DFT results

NiPd3AlSi3 [R3], (10-11) slab, spin-restricted by DFT-r2SCAN => γ_surf 0.9 J m-2
Ni6RuZn [P4/mmm] by DFT-r2SCAN => enthalpy of formation 0.0 eV atom⁻¹
K2WMo2O10 [P212121] by r²SCAN+U+rVV10 => G-modulus 28 GPa, Young's modulus E 67 GPa
Na3Mg2NbO6 [Fddd] by DFT-r2SCAN => calculated energy gap 4.3 eV